{"formula": "Mn5Si3", "sg": "P63/mcm", "measured": "density = 6.02 g/cm³ (X-ray)", "xc": "HSE06", "theoretical density [g cm⁻³]": 5.43, "formation energy ΔEcp relative to the most competing phases [meV atom⁻¹]": 12}
{"formula": "Ta3Au2C2", "sg": "R-3m", "xc": "r2SCAN", "theoretical density [g cm⁻³]": 16.12, "formation energy ΔEcp relative to the most competing phases [meV atom⁻¹]": 4, "cohesive energy of the solid [eV/atom]": 7.07, "Fermi-level density of states [per eV per atom]": 0.37}
{"formula": "SbO(AsO4)", "sg": "P21/c", "xc": "r2SCAN+rVV10", "theoretical density [g cm⁻³]": 5.09, "formation energy ΔEcp relative to the most competing phases [meV atom⁻¹]": 17, "cohesive energy of the solid [eV/atom]": 4.29}
{"formula": "BaNi2P4", "sg": "I4/mmm", "xc": "r2SCAN", "theoretical density [g cm⁻³]": 5.12, "formation energy ΔEcp relative to the most competing phases [meV atom⁻¹]": -13, "cohesive energy of the solid [eV/atom]": 4.31, "Fermi-level density of states [per eV per atom]": 0.37}
{"formula": "Cs2BaTe2", "sg": "P-3m1", "xc": "r2SCAN+rVV10", "theoretical density [g cm⁻³]": 4.44, "formation energy ΔEcp relative to the most competing phases [meV atom⁻¹]": 111, "cohesive energy of the solid [eV/atom]": 3.25}
{"formula": "Ti7C6", "sg": "R-3", "xc": "PBEsol", "theoretical density [g cm⁻³]": 4.86, "formation energy ΔEcp relative to the most competing phases [meV atom⁻¹]": -8, "Fermi-level density of states [per eV per atom]": 0.21}
{"formula": "ZnGa7Al7PbAs16", "sg": "C2", "xc": "HSE06", "theoretical density [g cm⁻³]": 4.77, "formation energy ΔEcp relative to the most competing phases [meV atom⁻¹]": 23}
{"formula": "Fe2Co4NiAl3", "sg": "R-3m", "xc": "r2SCAN", "theoretical density [g cm⁻³]": 7.03, "cohesive energy of the solid [eV/atom]": 4.81, "Fermi-level density of states [per eV per atom]": 0.172}